Q: What does OFR2 give for trigonal intermetallic Zr₂TiRe₈Al (space group P3m1, No. 156) (remark: doubtful: it includes the strain energy of another functional's geometry)?
A: The mixing enthalpy with respect to P3m1 Ti₃Re₈Al and P3m1 Zr₃Re₈Al is -0.687 meV/atom.

Q: What does LDA give for ZrTi2Re8Al (space group P3m1) (remark: doubtful: it includes the strain energy of another functional's geometry)?
A: The mixing enthalpy with respect to P3m1 Ti₃Re₈Al and P3m1 Zr₃Re₈Al is -3.448 meV/atom.